First-principles data

Compound & Symmetry & Case & Theory & Remark & Result \\
\hline
NaAs3O4Br2 & Amm2 & - & r²SCAN & - & calculated band gap 1.4 eV \\
ZrV2O6 & Cm & UUD spin structure & WC & - & calculated band gap 0.0 eV \\
Si5Ge3C2 & Cm & at 9 gigapascals & GFN1-xTB (tight binding) & - & volume 17 Å³/atom \\
TiPo & P63/mmc & - & N12 & - & formation energy 0.0 eV/atom \\
Al4SnSiSe2 & I-4 & - & r²SCAN & - & formation energy -0.3 eV/atom \\
TaMn2Ga & P4/mmm & +1.2% biaxial strain parallel to (001) & r²SCAN & doubtful: it relaxed to a cell whose proportions differ from the given one's by over 8% & volume 14 Å³/atom \\
HfZrTi2As2 & Cmmm & - & r²SCAN & - & density 8.165 g/cm³; mean distance to the nearest neighbour 2.702 Å; lattice constant a 5.328 Å; lattice constant b 14.77 Å; lattice constant c 5.328 Å \\
Sc4SSe5 & C2/m & - & r²SCAN & - & density of states within about 0.2 eV of the Fermi level 0.057 states/eV per atom \\